beta-N4Si3 [P6_3/m, hexagonal], P_N defect, charge +1, spin 1/2, on the N site with 3 Si at a mean 1.73 Å, about C3h symmetry, nucleus: N with 3 Si at 1.73 Å, 5.77 Å from the atom with the most spin, mean of 2 alike / r²SCAN on HSE06 geometries (remark: this charge is never the stable one; in a test radical the isotropic part was over 25% off the all-electron value) / isotropic hyperfine parameter A_iso of ¹⁴N: 0.74 MHz / ¹⁴N anisotropic hyperfine constant b (A∥ = a + 2b): 0.40 MHz
wurtzite GaN [P63mc], vacancy of Ga next to a vacancy of N, charge +1, spin 1/2, about C1 symmetry, nucleus: N with 3 Ga at 1.85 to 1.87 Å, 3.45 Å from the atom with the most spin, mean of 2 alike / r²SCAN on HSE06 geometries (remark: in a test radical the isotropic part was over 25% off the all-electron value) / isotropic hyperfine parameter A_iso of ¹⁴N: 6.56 MHz / ¹⁴N anisotropic hyperfine constant b (A∥ = a + 2b): 2.68 MHz
wurtzite AlN [P63mc], interstitial H next to interstitial N, charge -1, spin 1/2, about Cs symmetry, nucleus: N with 4 Al at 1.76 to 1.94 Å and 1 N at 2.00 Å, part of the defect and with the most spin / r²SCAN on HSE06 geometries (remark: this charge is never the stable one; in a test radical the isotropic part was over 25% off the all-electron value) / isotropic hyperfine parameter A_iso of ¹⁴N: 47.1 MHz / ¹⁴N anisotropic hyperfine constant b (A∥ = a + 2b): 32.4 MHz
N2OSi2 [Cmc2_1, orthorhombic], V_O defect, charge -1, spin 1/2, about C1 symmetry, nucleus: N with 3 Si at 1.71 to 1.84 Å, 1.84 Å from the atom with the most spin / r²SCAN on HSE06 geometries (remark: in a test radical the isotropic part was over 25% off the all-electron value) / isotropic hyperfine parameter A_iso of ¹⁴N: 30.5 MHz / ¹⁴N anisotropic hyperfine constant b (A∥ = a + 2b): 1.25 MHz